{"compound": "Si2GeO6", "space_group": "C2", "method": "SevenNet-0 (machine-learned potential)", "energy of mixing from SiO2 and GeO2 in the P3221 structure [meV/atom]": 12.70}